First-principles data

[r2SCAN+rVV10] ZrS3(001) covered by Bi2TeO6(010): interfacial work of separation = 0.30 J/m², shortest interatomic distance across the interface = 2.96 angstrom, interface dipole = 0.59 eV
[r²SCAN] ZrGa in contact with AlN(000-1): γ_int = 1.94 J/m²
[r2SCAN+rVV10 with HSE06 band edges] Te(10-10)/RbDyS2(10-14) heterostructure (remark: 4f levels left out): band offset VBM(Te) − VBM(RbDyS2) = 1.14 eV, band offset CBM(Te) − CBM(RbDyS2) = -1.59 eV
[r2SCAN with HSE06 band edges] LaPt5 in contact with GaN(0001) (remark: this method failed its lab check): φBn = 1.27 eV, φBp = 1.88 eV